{"formula": "triclinic C21H12ClN3O", "sg": "P-1, no. 2", "xc": "r2SCAN + spin-orbit coupling", "valence spin splitting [meV]": 0.00, "valence spin splitting coefficient α [eV Å]": 0.00, "conduction spin splitting [meV]": 0.00, "conduction spin splitting coefficient α [eV Å]": 0.00}
{"formula": "okayamalite (Ca2SiB2O7)", "xc": "r2SCAN + spin-orbit coupling", "valence spin splitting [meV]": 3, "conduction spin splitting [meV]": 0.00}